revPBE predicts that ordered CdSe$_{0.2}$Te$_{0.8}$ [No. 12] (on the lattice of Sn5SeTe4) (remark: doubtful) has a DOS near E$_{F}$ (about ±0.2 eV) of 0.160 states/eV per atom.